r2SCAN meta-GGA run on ZrHf3CN3 (Pmmm, No. 47) finished: average volume per atom = 11.9 Å^3/atom
r2SCAN meta-GGA run on Zn5Au (P-62m, No. 189), at p = 5 GPa finished: lowest Γ-point phonon frequency excluding acoustic modes (imaginary reported as negative) = 96.25 1/cm
WC run on AlGaBeTe4 (I-4, No. 82), +1.6% (001) biaxial strain, out-of-plane dimension fixed finished: theoretical E_gap = 1.20 eV
r2SCAN meta-GGA run on BeZn3Te4 (P-4m2), -2.4% biaxial strain in the (100) plane finished: unit cell dimension c = 11.76 Å, mass per unit volume = 5.670 g/cm3, mean NN distance = 2.549 Å, shortest center-to-vertex distance in the Te coordination polyhedron = 2.458 Å, maximum first-shell bond length around tellurium = 2.621 Å, relative change in the (100) interplanar spacing = 1.700 %